DFT results

r2SCAN run on m-HfO2, H_i-Nb_Hf, charge state 0, C1 symmetry finished: H-Nb bond distance at the defect site = 1.706 Å, net μ_spin = 0 μB